amorphous InGaZnO4 of low density (5.53 g/cm³), O atom (bonded to 1 In, 1 Ga and 2 Zn; 3.14 Å from the defect) at an O vacancy with one H 2.7 Å away (charge -1; as H on metal; the missing O was bonded to 2 In and 1 Zn; the metals nearest to the vacant site are Zn at 1.7 Å, In at 1.7 Å, In at 2.3 Å, Zn at 3.2 Å and In at 3.3 Å); LAK on r2SCAN geometries (remark: such values missed their lab check; a learned potential made the glass; metals trap two of the electrons, and in HSE06 such forms are almost never as stable as charge +1; the sign means little, as η is near 1); C_Q (e²qQ/h) of ¹⁷O: 3.91 MHz